Calculated properties

Compound	Symmetry	System	Method	Remark	Result	experiment
Mo2VRh	P4/mmm, #123	-	optB88-vdW	-	electronic density of states near the Fermi level (within about 0.2 eV) 1.067 states/eV per atom; average electron speed at the Fermi level 3.049 10⁵ m/s	-
InGa3N4	Amm2, #38	-1% isotropic strain within the (001) plane	PBEsol on HSE06 bands with spin–orbit coupling	-	electron mobility averaged over all directions at 300 K 2321 cm²/Vs; average electron mobility in the strained plane at 300 K 2351 cm²/Vs; electron mobility perpendicular to the strained plane at 300 K 2262 cm²/Vs; directionally averaged hole mobility at 300 K 141.7 cm²/Vs; mean in-plane hole mobility at 300 K (plane of strain) 171.4 cm²/Vs; hole mobility perpendicular to the strained plane at 300 K 82.31 cm²/Vs	-
CsRb2LaI6	R3, #146	-	GGA-PBEsol	-	elastic constant C44 2.96 GPa; polycrystalline Poisson's ratio ν (Hill average) 0.380; polycrystalline longitudinal elastic wave velocity v_l 1.753 km/s; S-wave velocity of the polycrystalline material 0.771 km/s; Debye temperature (elastic) 68.53 K	-
HP-Bi2O3	-	-0.8% isotropic strain within the (0001) plane	r2SCAN+D4	-	relative permittivity ε_r (electronic contribution, averaged over directions) 6.495; n_avg (long-wavelength limit, mean over directions) 2.549; birefringence Δn (n_e − n_o) 0.030	unstrained Bi2O3 (cubic): refractive index 2.42 (at 589 nm)
HfZnBi	I4/mmm	-	HSE	without LO-TO splitting	highest phonon wavenumber at q = 0 (without LO–TO splitting) 176 cm^-1	-
CaLaZnCu	P3m1, #156	-	HSE03+SOC	doubtful	average electron speed at the Fermi level 2.511 10⁵ m/s	-
NiAs-type SnCu	-	-1.2% isotropic strain within the (10-10) plane	PET-OMAD-S (machine-learned potential)	-	strain energy per atom 2.106 meV per atom; mean biaxial stress (tension positive) -1.510 GPa	-
Ag3Y6Al2In	Immm	-	HSE12s	-	calculated band gap 0.00 eV	-
rock-salt GeSe	Fm-3m	-	MACE-MPA-0 (machine-learned potential)	-	ΔH_f -0.22 eV atom⁻¹	GeSe (Pnma): formation enthalpy -50.3 kJ/mol, or -0.261 eV/atom (298.15 K, fluorine combustion calorimetry)
ZrCr2Mn	F-43m, #216	in the TiCr2Mn lattice	BEEF-vdW	-	lowest zone-center optical phonon frequency (negative if imaginary) 281.3 cm^-1	-
LaSe2Cl2	C2/m, #12	-	optPBE-vdW	-	volume 31.1 Å3/atom	-
In3Ga2P4As	Imm2, #44	-	HSE	-	lowest zone-center optical phonon frequency (negative if imaginary) 54.60 cm^-1	-
Sc6Pt4AlGa	C2/m, #12	-	r²SCAN	-	density 8.439 g/cm^3; nearest-neighbor distance averaged over all atoms 2.709 Å; lattice constant a 5.627 Å; b lattice parameter 14.56 Å; cell length c 5.627 Å; β (conventional cell) 101.9 degrees	-
TiZr2Pt	Ama2	on the lattice of TiNb2Pt	r²SCAN	-	nearest-neighbor distance averaged over all atoms 2.608 Å; average distance from the Zr site to its 14 nearest neighbors 2.980 Å	-
Zr2TiS5Se	Cm, #8	-	r²SCAN	-	harmonic average of the effective mass of holes over crystal directions 0.434 m_0	-
RbMgAuSe2	Cmme, #67	-	GGA-PBEsol	without LO-TO splitting	highest phonon wavenumber at q = 0 (without LO–TO splitting) 326 cm^-1	-